First-principles data

According to BEEF-vdW, orthorhombic NbPRu (001) (#62) (7.1 Å thin film) (remark: doubtful: it includes the strain energy of another functional's geometry) has a surface energy of 2.63 J/m². According to MACE-MPA-0 (machine-learned potential), orthorhombic Fe<sub>3</sub>MnNi<sub>8</sub>Pt<sub>4</sub> (#25) has a bulk modulus of 206 GPa. According to HSE06, a neutral Al antisite on the Li site (Al<sub>Li</sub>) in Rb<sub>2</sub>LiAlH<sub>6</sub> (P-3m1) (60-atom cell) has a computed widest gap near the Fermi level of 2.321 eV and a computed gap between filled and empty levels of 0.750 eV. At the PET-OMat-S (machine-learned potential) level, tetragonal Fe<sub>2</sub>NiPt<sub>3</sub> (#123) shows a bulk modulus of 172 GPa.